First-principles data

- a-Si–Sr–O (23.4 at.% Si, 14.9 at.% Sr and 61.7 at.% O): r2SCAN+rVV10 (remark: a learned potential made the glass; this method failed its lab check; its conductivities tend to be low) κ_AF at room temperature 0.607 W/(m K), thermal diffusivity at room temperature 0.318 mm²/s
- a-Si–P–O (22.2 at.% Si, 9.5 at.% P and 68.3 at.% O): r2SCAN+rVV10 (remark: a learned potential made the glass; this method failed its lab check; its conductivities tend to be low) κ_AF at room temperature 0.832 W/(m K), thermal diffusivity at room temperature 0.477 mm²/s
- a-GeSiTeSe (atomic ratio Ge:Si:Te:Se = 50:14:15:21): r2SCAN+rVV10 (remark: a learned potential made the glass; this method failed its lab check; its conductivities tend to be low) κ_AF at room temperature 0.206 W/(m K), thermal diffusivity at room temperature 0.141 mm²/s
- amorphous Al69Si26B5 oxide: r2SCAN+rVV10 (remark: a learned potential made the glass; this method failed its lab check; its conductivities tend to be low) κ_AF at room temperature 1.17 W/(m K), thermal diffusivity at room temperature 0.528 mm²/s
- a-SnGeTeSe (atomic ratio Sn:Ge:Te:Se = 15:35:35:15): r2SCAN+rVV10 (remark: a learned potential made the glass; this method failed its lab check; its conductivities tend to be low) κ_AF at room temperature 0.180 W/(m K), thermal diffusivity at room temperature 0.134 mm²/s
- a-Al–Si–Hf–Mg–O (12.2 at.% Al, 11.4 at.% Si, 8.8 at.% Hf, 4.4 at.% Mg and 63.2 at.% O): r2SCAN+rVV10 (remark: a learned potential made the glass; this method failed its lab check; its conductivities tend to be low) κ_AF at room temperature 0.852 W/(m K), thermal diffusivity at room temperature 0.374 mm²/s
- amorphous Ge10As5Te85: r2SCAN+rVV10 (remark: a learned potential made the glass; this method failed its lab check; its conductivities tend to be low) κ_AF at room temperature 0.125 W/(m K), thermal diffusivity at room temperature 0.111 mm²/s
- a-Hf–Y–La–Al–O (15.8 at.% Hf, 13.6 at.% Y, 5.5 at.% La, 1.8 at.% Al and 63.2 at.% O): r2SCAN+rVV10 (remark: a learned potential made the glass; this method failed its lab check; its conductivities tend to be low) κ_AF at room temperature 0.801 W/(m K), thermal diffusivity at room temperature 0.338 mm²/s
- a-GeS (atomic ratio Ge:S = 41:59): r2SCAN+rVV10 (remark: a learned potential made the glass; this method failed its lab check; its conductivities tend to be low) κ_AF at room temperature 0.226 W/(m K), thermal diffusivity at room temperature 0.154 mm²/s
- a-Ti–Te–O (4.3 at.% Ti, 29 at.% Te and 66.7 at.% O): r2SCAN+rVV10 (remark: a learned potential made the glass; this method failed its lab check; its conductivities tend to be low) κ_AF at room temperature 0.568 W/(m K), thermal diffusivity at room temperature 0.268 mm²/s
- a-Hf–Si–Sr–O (18.3 at.% Hf, 11.3 at.% Si, 5.6 at.% Sr and 64.8 at.% O): r2SCAN+rVV10 (remark: a learned potential made the glass; this method failed its lab check; its conductivities tend to be low) κ_AF at room temperature 0.575 W/(m K), thermal diffusivity at room temperature 0.270 mm²/s
- a-Al–Zr–Mg–O (24.3 at.% Al, 9.4 at.% Zr, 5.5 at.% Mg and 60.8 at.% O): r2SCAN+rVV10 (remark: a learned potential made the glass; this method failed its lab check; its conductivities tend to be low) κ_AF at room temperature 1.23 W/(m K), thermal diffusivity at room temperature 0.498 mm²/s
- a-Si–Al–Hf–O–N (14.5 at.% Si, 11.2 at.% Al, 10.5 at.% Hf, 57.4 at.% O and 6.4 at.% N): r2SCAN+rVV10 (remark: a learned potential made the glass; this method failed its lab check; its conductivities tend to be low) κ_AF at room temperature 0.752 W/(m K), thermal diffusivity at room temperature 0.348 mm²/s
- a-Ti–Al–O (21.7 at.% Ti, 13.9 at.% Al and 64.3 at.% O): r2SCAN+rVV10 (remark: a learned potential made the glass; this method failed its lab check; its conductivities tend to be low) κ_AF at room temperature 1.37 W/(m K), thermal diffusivity at room temperature 0.516 mm²/s
- amorphous Ga7Te78Se15: r2SCAN+rVV10 (remark: a learned potential made the glass; this method failed its lab check; its conductivities tend to be low) κ_AF at room temperature 0.137 W/(m K), thermal diffusivity at room temperature 0.120 mm²/s
- a-GeAsSe (atomic ratio Ge:As:Se = 31:14:55): r2SCAN+rVV10 (remark: a learned potential made the glass; this method failed its lab check; its conductivities tend to be low) κ_AF at room temperature 0.168 W/(m K), thermal diffusivity at room temperature 0.122 mm²/s